crystal; space group; theory; remark; result; experimental value
Al2Ca5Sb6; Pbam; r2SCAN; -; "electron-phonon contribution to the band gap temperature coefficient at 300 K (fixed lattice) -0.19 meV/K; fixed-lattice el-ph contribution to ΔE_g(ZPR) -46 meV; phonon-induced band gap shift at 300 K (fixed lattice, including zero-point motion) -81 meV"; -
Cu2AlBS4; I-4; r2SCAN; -; "bandgap temperature coefficient dE_g/dT at 300 K -0.11 meV/K; ΔE_g(ZPR) -74 meV; band-gap renormalisation ΔE_g at T = 300 K -89 meV; change in band gap from 0 to 300 K -15 meV; average electronic dielectric constant 6.80"; -
zincite (ZnO); -; r2SCAN; -; "thermal expansion contribution to the band gap temperature coefficient at 300 K -0.02 meV/K; lattice expansion contribution to the zero-point renormalization of the band gap -11 meV; implicit (lattice dilation) shift of E_g at 300 K from its static-lattice value -13 meV"; -
α-SnS; -; r2SCAN; -; "electron-phonon contribution to the band gap temperature coefficient at 300 K (fixed lattice) -0.34 meV/K; fixed-lattice el-ph contribution to ΔE_g(ZPR) -64 meV; phonon-induced band gap shift at 300 K (fixed lattice, including zero-point motion) -138 meV"; -
TaSrF7; P2_1/m; r2SCAN; -; "electron-phonon contribution to the band gap temperature coefficient at 300 K (fixed lattice) -2.50 meV/K; fixed-lattice el-ph contribution to ΔE_g(ZPR) -1230 meV; phonon-induced band gap shift at 300 K (fixed lattice, including zero-point motion) -1698 meV"; -
AlAsO4; P3121; r2SCAN; -; "electron-phonon contribution to the band gap temperature coefficient at 300 K (fixed lattice) -1.14 meV/K; fixed-lattice el-ph contribution to ΔE_g(ZPR) -696 meV; phonon-induced band gap shift at 300 K (fixed lattice, including zero-point motion) -908 meV"; -
andalusite (Al2SiO5); -; r2SCAN; -; "electron-phonon contribution to the band gap temperature coefficient at 300 K (fixed lattice) -0.69 meV/K; fixed-lattice el-ph contribution to ΔE_g(ZPR) -811 meV; phonon-induced band gap shift at 300 K (fixed lattice, including zero-point motion) -897 meV"; -
wurtzite-kesterite ZnAg2SiS4; -; r2SCAN; -; "bandgap temperature coefficient dE_g/dT at 300 K -0.42 meV/K; ΔE_g(ZPR) -122 meV; band-gap renormalisation ΔE_g at T = 300 K -198 meV; change in band gap from 0 to 300 K -76 meV; average electronic dielectric constant 5.80"; -
Ag2GaAlO4; P-3m1; r2SCAN; -; "thermal expansion contribution to the band gap temperature coefficient at 300 K -0.06 meV/K; lattice expansion contribution to the zero-point renormalization of the band gap -27 meV; implicit (lattice dilation) shift of E_g at 300 K from its static-lattice value -36 meV"; -
pretulite (ScPO4); -; r2SCAN; -; "bandgap temperature coefficient dE_g/dT at 300 K -0.68 meV/K; ΔE_g(ZPR) -765 meV; band-gap renormalisation ΔE_g at T = 300 K -861 meV; change in band gap from 0 to 300 K -96 meV; average electronic dielectric constant 3.50"; -
Sc4C3; I-43d; r2SCAN; -; "bandgap temperature coefficient dE_g/dT at 300 K 0.04 meV/K; ΔE_g(ZPR) -30 meV; band-gap renormalisation ΔE_g at T = 300 K -19 meV; change in band gap from 0 to 300 K 11 meV; average electronic dielectric constant 16.20"; -
AgYO2; P6_3/mmc; r2SCAN; -; "electron-phonon contribution to the band gap temperature coefficient at 300 K (fixed lattice) -0.69 meV/K; fixed-lattice el-ph contribution to ΔE_g(ZPR) -317 meV; phonon-induced band gap shift at 300 K (fixed lattice, including zero-point motion) -460 meV"; -
Pr2(C2O4)(HPO3)2·4H2O; P-1; r2SCAN; "The zero-point shift is larger than 1.5 eV, far beyond any that we have tested, so it's doubtful; By 300 K the gap moves by over half of itself, which is too much for a theory of second order; 4f levels left out"; "electron-phonon contribution to the band gap temperature coefficient at 300 K (fixed lattice) -1.95 meV/K; fixed-lattice el-ph contribution to ΔE_g(ZPR) -1787 meV; phonon-induced band gap shift at 300 K (fixed lattice, including zero-point motion) -2212 meV"; -
double perovskite PtZnLa2O6; -; r2SCAN; -; "thermal expansion contribution to the band gap temperature coefficient at 300 K -0.05 meV/K; lattice expansion contribution to the zero-point renormalization of the band gap -19 meV; implicit (lattice dilation) shift of E_g at 300 K from its static-lattice value -27 meV"; -
grossite (Al4CaO7); -; r2SCAN; -; "bandgap temperature coefficient dE_g/dT at 300 K -1.14 meV/K; ΔE_g(ZPR) -773 meV; band-gap renormalisation ΔE_g at T = 300 K -962 meV; change in band gap from 0 to 300 K -189 meV; average electronic dielectric constant 2.70"; -
ordered Ga1.5Al0.5O3; R-3; r2SCAN; -; "electron-phonon contribution to the band gap temperature coefficient at 300 K (fixed lattice) -0.59 meV/K; fixed-lattice el-ph contribution to ΔE_g(ZPR) -517 meV; phonon-induced band gap shift at 300 K (fixed lattice, including zero-point motion) -599 meV"; -
SrB2Se6; Cmc2_1; r2SCAN; -; "electron-phonon contribution to the band gap temperature coefficient at 300 K (fixed lattice) -0.96 meV/K; fixed-lattice el-ph contribution to ΔE_g(ZPR) -155 meV; phonon-induced band gap shift at 300 K (fixed lattice, including zero-point motion) -368 meV"; -
ordered Mg0.125Cd0.875Te; F-43m; r2SCAN; -; "thermal expansion contribution to the band gap temperature coefficient at 300 K -0.05 meV/K; lattice expansion contribution to the zero-point renormalization of the band gap -10 meV; implicit (lattice dilation) shift of E_g at 300 K from its static-lattice value -17 meV"; -
TiZrPb2O6; I4mm; r2SCAN; -; "electron-phonon contribution to the band gap temperature coefficient at 300 K (fixed lattice) -0.35 meV/K; fixed-lattice el-ph contribution to ΔE_g(ZPR) -291 meV; phonon-induced band gap shift at 300 K (fixed lattice, including zero-point motion) -347 meV"; -
Ge4Te3Se; R3m; r2SCAN; -; "bandgap temperature coefficient dE_g/dT at 300 K -0.11 meV/K; ΔE_g(ZPR) -19 meV; band-gap renormalisation ΔE_g at T = 300 K -43 meV; change in band gap from 0 to 300 K -24 meV; average electronic dielectric constant 36.10"; -
4H-ZnS; -; r2SCAN; -; "bandgap temperature coefficient dE_g/dT at 300 K -0.53 meV/K; ΔE_g(ZPR) -129 meV; band-gap renormalisation ΔE_g at T = 300 K -233 meV; change in band gap from 0 to 300 K -104 meV; average electronic dielectric constant 5.40"; ZnS (zincblende, F-43m): electronic permittivity 5.07
paracostibite CoSbS; -; r2SCAN; -; "electron-phonon contribution to the band gap temperature coefficient at 300 K (fixed lattice) -0.25 meV/K; fixed-lattice el-ph contribution to ΔE_g(ZPR) -46 meV; phonon-induced band gap shift at 300 K (fixed lattice, including zero-point motion) -95 meV"; -
layered NbLiO2; -; r2SCAN; -; "electron-phonon contribution to the band gap temperature coefficient at 300 K (fixed lattice) -0.47 meV/K; fixed-lattice el-ph contribution to ΔE_g(ZPR) -259 meV; phonon-induced band gap shift at 300 K (fixed lattice, including zero-point motion) -333 meV"; -
Zr3GeO8; I-42m; r2SCAN; -; "electron-phonon contribution to the band gap temperature coefficient at 300 K (fixed lattice) -0.73 meV/K; fixed-lattice el-ph contribution to ΔE_g(ZPR) -512 meV; phonon-induced band gap shift at 300 K (fixed lattice, including zero-point motion) -624 meV"; -
AlZn2AgS4; I-42m; r2SCAN; -; "bandgap temperature coefficient dE_g/dT at 300 K -0.48 meV/K; ΔE_g(ZPR) -144 meV; band-gap renormalisation ΔE_g at T = 300 K -223 meV; change in band gap from 0 to 300 K -79 meV; average electronic dielectric constant 5.40"; -
2H-CuYO2; -; r2SCAN; -; "electron-phonon contribution to the band gap temperature coefficient at 300 K (fixed lattice) -0.64 meV/K; fixed-lattice el-ph contribution to ΔE_g(ZPR) -304 meV; phonon-induced band gap shift at 300 K (fixed lattice, including zero-point motion) -432 meV"; -
alpha-ZnP2; -; r2SCAN; -; "thermal expansion contribution to the band gap temperature coefficient at 300 K 0.03 meV/K; lattice expansion contribution to the zero-point renormalization of the band gap 8 meV; implicit (lattice dilation) shift of E_g at 300 K from its static-lattice value 13 meV"; -
MnP4; Cc; r2SCAN; -; "electron-phonon contribution to the band gap temperature coefficient at 300 K (fixed lattice) -0.31 meV/K; fixed-lattice el-ph contribution to ΔE_g(ZPR) -99 meV; phonon-induced band gap shift at 300 K (fixed lattice, including zero-point motion) -148 meV"; -
chalcopyrite CdSiAs2; I-42d; r2SCAN; -; "thermal expansion contribution to the band gap temperature coefficient at 300 K -0.23 meV/K; lattice expansion contribution to the zero-point renormalization of the band gap -36 meV; implicit (lattice dilation) shift of E_g at 300 K from its static-lattice value -82 meV"; -
chalcopyrite ZnSiP2; I-42d; r2SCAN; -; "thermal expansion contribution to the band gap temperature coefficient at 300 K -0.02 meV/K; lattice expansion contribution to the zero-point renormalization of the band gap 7 meV; implicit (lattice dilation) shift of E_g at 300 K from its static-lattice value -1 meV"; -
In3AgP2Se2; P-4m2; r2SCAN; -; "electron-phonon contribution to the band gap temperature coefficient at 300 K (fixed lattice) 0.04 meV/K; fixed-lattice el-ph contribution to ΔE_g(ZPR) -32 meV; phonon-induced band gap shift at 300 K (fixed lattice, including zero-point motion) -7 meV"; -
GaAl7N8; Cm; r2SCAN; -; "electron-phonon contribution to the band gap temperature coefficient at 300 K (fixed lattice) -0.40 meV/K; fixed-lattice el-ph contribution to ΔE_g(ZPR) -352 meV; phonon-induced band gap shift at 300 K (fixed lattice, including zero-point motion) -408 meV"; -